Simulation summary

Compound & Symmetry & Method & Result \\
\hline
B2 ScAl & - & GGA-PBEsol & electronic density of states near the Fermi level (within about 0.2 eV) 0.408 states/eV per atom; average Fermi velocity 4.488 10⁵ m/s; VRH shear modulus G 44.18 GPa; Young's modulus (Voigt–Reuss–Hill average) 112.4 GPa; single-crystal elastic constant C11 98.40 GPa; single-crystal elastic constant C12 74.21 GPa \\
Au5Ga & R32 & r²SCAN & electronic density of states near the Fermi level (within about 0.2 eV) 0.309 states/eV per atom \\
ZrCoH3 & Cmcm & revPBE & electronic density of states near the Fermi level (within about 0.2 eV) 0.363 states/eV per atom; degree of spin polarisation around EF 3.54 %; largest on-site spin moment 0.656 μB \\
TaS2 & R-3m & r²SCAN+rVV10 & electronic density of states near the Fermi level (within about 0.2 eV) 0.487 states/eV per atom; average Fermi velocity 5.431 10⁵ m/s \\